{"compound": "CoC₂N₂S₂", "space_group": "#12", "method": "PBEsol+DMFT", "largest lasting moment of a d shell in the paramagnet [μB]": 2.778, "largest instantaneous moment of a d shell [μB]": 2.834}
{"compound": "Mn₂CoZn", "space_group": "#99", "system": "10 GPa", "method": "PBEsol+DMFT", "largest lasting moment of a d shell in the paramagnet [μB]": 2.869, "largest instantaneous moment of a d shell [μB]": 3.205}
{"compound": "Rh₃NiGa₂", "space_group": "#164", "system": "[0001], [112̄0] shear strain component = +2.25%", "method": "PBEsol+DMFT", "largest lasting moment of a d shell in the paramagnet [μB]": 0.574, "largest instantaneous moment of a d shell [μB]": 1.190, "mass enhancement of the quasiparticles": 1.822}
{"compound": "CoIr₃", "space_group": "#123", "method": "PBEsol+DMFT", "largest lasting moment of a d shell in the paramagnet [μB]": 0.394, "largest instantaneous moment of a d shell [μB]": 1.527, "mass enhancement of the quasiparticles": 1.209}
{"compound": "Nb₃CuAu₂Zn₆", "space_group": "#65", "method": "PBEsol+DMFT", "largest lasting moment of a d shell in the paramagnet [μB]": 0.148, "largest instantaneous moment of a d shell [μB]": 1.762, "mass enhancement of the quasiparticles": 1.099}
{"compound": "Hf₅Pd", "space_group": "#123", "method": "PBEsol+DMFT", "largest lasting moment of a d shell in the paramagnet [μB]": 0.008, "largest instantaneous moment of a d shell [μB]": 0.788, "mass enhancement of the quasiparticles": 1.001}
{"compound": "Ta2W3Ti4", "space_group": "P-3m1", "method": "PBEsol+DMFT", "largest lasting moment of a d shell in the paramagnet [μB]": 0.187, "largest instantaneous moment of a d shell [μB]": 1.619, "mass enhancement of the quasiparticles": 1.094}
{"compound": "Ru₇Al₂", "space_group": "#164", "system": "constrained to the Fe₇Al₂ lattice", "method": "PBEsol+DMFT", "largest lasting moment of a d shell in the paramagnet [μB]": 0.534, "largest instantaneous moment of a d shell [μB]": 1.610, "mass enhancement of the quasiparticles": 1.390}
{"compound": "NiZnAs", "space_group": "P4/nmm", "method": "PBEsol+DMFT", "largest lasting moment of a d shell in the paramagnet [μB]": 0.048, "largest instantaneous moment of a d shell [μB]": 0.949, "mass enhancement of the quasiparticles": 1.200}
{"compound": "In₂TeMoO₈", "space_group": "#65", "method": "PBEsol+DMFT", "largest lasting moment of a d shell in the paramagnet [μB]": 0.522, "largest instantaneous moment of a d shell [μB]": 1.612, "mass enhancement of the quasiparticles": 1.483}
{"compound": "TiVC", "space_group": "Cmmm", "method": "PBEsol+DMFT", "largest lasting moment of a d shell in the paramagnet [μB]": 0.169, "largest instantaneous moment of a d shell [μB]": 1.824, "mass enhancement of the quasiparticles": 1.214}
{"compound": "Cu3Au-type NbIr₃", "system": "uniaxial [111] strain of +2%", "method": "PBEsol+DMFT", "largest lasting moment of a d shell in the paramagnet [μB]": 0.020, "largest instantaneous moment of a d shell [μB]": 1.691, "mass enhancement of the quasiparticles": 1.011}
{"compound": "B2 NiAl", "space_group": "Pm-3m", "method": "PBEsol+DMFT", "largest lasting moment of a d shell in the paramagnet [μB]": 0.028, "largest instantaneous moment of a d shell [μB]": 0.929, "mass enhancement of the quasiparticles": 1.155}
{"compound": "LaZrCo₂Si₂", "space_group": "#164", "system": "biaxially strained by -2% in the (0001) plane", "method": "PBEsol+DMFT", "largest lasting moment of a d shell in the paramagnet [μB]": 0.234, "largest instantaneous moment of a d shell [μB]": 1.435, "mass enhancement of the quasiparticles": 1.319}
{"compound": "Cu₂CdTiS₄", "space_group": "#121", "system": "uniaxial [100] strain of -0.5%", "method": "PBEsol+DMFT", "largest lasting moment of a d shell in the paramagnet [μB]": 0.000, "largest instantaneous moment of a d shell [μB]": 1.477}
{"compound": "Cr₃PtN", "space_group": "#221", "method": "PBEsol+DMFT", "remark": "not the ground state", "largest lasting moment of a d shell in the paramagnet [μB]": 0.917, "largest instantaneous moment of a d shell [μB]": 2.243, "mass enhancement of the quasiparticles": 1.946}